{"formula": "hexagonal In2AuAgO4", "sg": "P-6m2", "xc": "MACE-MPA-0 (machine-learned potential)", "lowest optical phonon at the zone centre (negative if imaginary) [cm⁻¹]": 39.14}